{"formula": "InYAl2N4", "sg": "P3m1", "case": "(11-20) facet, t_film = 8.5 Å", "xc": "DFT (PBE)", "surface energy [J/m²]": 0.9}
{"formula": "GaAlO3", "sg": "R3c", "case": "(11-20) facet, t_film = 9.9 Å", "xc": "PBE+D3", "electron affinity [eV]": 4.9}
{"formula": "MgHgZnS3", "sg": "P3m1", "case": "(11-20) facet, t_film = 4.0 Å", "xc": "revPBE", "electron affinity [eV]": 3.3}
{"formula": "Co2HfSi2", "sg": "I4/mmm", "case": "(100) facet, t_film = 3.7 Å", "xc": "DFT (PBEsol)", "surface energy [J/m²]": 2.6}
{"formula": "ZrTa4C5", "sg": "R-3m", "case": "Hf substituting for Zr, 1 in 4", "xc": "rev-vdW-DF2", "remark": "doubtful", "density of states within about 0.4 eV of the Fermi level [states/eV per atom]": 0.272}
{"formula": "InGa5P3As3", "sg": "P31m", "case": "(10-10) facet, t_film = 18.1 Å", "xc": "HSE06@PBE", "computed smallest direct gap [eV]": 1.588}
{"formula": "CdMnS2", "sg": "R3m", "xc": "DFT (PBEsol)", "largest spin moment on one atom [μB]": 4.184}
{"formula": "ordered Hf0.25Zr0.75O2", "sg": "Pmm2", "case": "fluorine-on-oxygen substitution (site 6 of 6), 6.25% F doping", "xc": "DFT (PBE)", "lattice constant a [Å]": 3.600, "lattice constant b [Å]": 7.304, "lattice constant c [Å]": 5.224, "mean distance from the doped site to its 2 nearest neighbours [Å]": 2.197, "change in volume per atom [%]": 0.278}
{"formula": "Pb4S3Se", "sg": "R-3m", "case": "(11-20) surface, 10.7 Å film", "xc": "DFT (PBE)", "computed smallest direct gap [eV]": 0.241}
{"formula": "ordered Hf0.5Zr0.5O2", "sg": "Pmmn", "case": "(010) facet, t_film = 7.2 Å", "xc": "HSE03", "computed band gap [eV]": 4.9}
{"formula": "In2CS", "sg": "P3m1", "xc": "DFT (PBEsol)", "remark": "doubtful", "elastic constant C44 [GPa]": 19.78, "Poisson's ratio (Hill average)": 0.314, "longitudinal speed of sound in a polycrystal [km/s]": 4.568, "transverse speed of sound in a polycrystal [km/s]": 2.377, "elastic Debye temperature [K]": 289.0}
{"formula": "NbNO", "sg": "I41md", "case": "(110) facet, t_film = 8.4 Å", "xc": "DFT (PBE)", "ionization potential [eV]": 6.3}